| compound | space group | case | functional | Bader charge of the Ar atom in charge state +2 [e] | Bader charge of the Ar atom in charge state 0 [e] |
|---|---|---|---|---|---|
| Al2SbAs | No. 115 | argon interstitial (Ar_i), an ordered alloy | r2SCAN+rVV10 | -0.09 | -0.22 |